Formula	Symmetry	Case	Theory	Result
trigonal InGaAlP3	P3m1, no. 156	neutral native Al interstitial, 24-site supercell	revPBE	theoretical width of the largest electronic gap close to E_F 0.480 eV; theoretical HOMO-LUMO energy gap ΔE_HL 0.000 eV
CdPb	P-6m2	(11-20) surface, 5.1 Å film	GGA-PBEsol	surface energy 0.4 J/m²
cubic MoAl12(001)	Im-3, no. 204	3.8 Å thick film	GGA-PBEsol	work function 4.2 eV
trigonal InAl2As3	P3m1, no. 156	-	HSE06@PBE	theoretical bandgap energy 1.6 eV